DFT results

β-Ga2O3 in C2/m, Be on Ga's site next to interstitial H | r2SCAN meta-GGA | transition level above valence band (+1/0) -0.10 eV
tetragonal Be₂TeSe in No. 122, Ni dopant on a Be site (NiBe) | r2SCAN with HSE06 band edges | unpaired electrons (charge +1) 3 | unpaired electrons (charge 0) 2 | unpaired electrons (charge -1) 1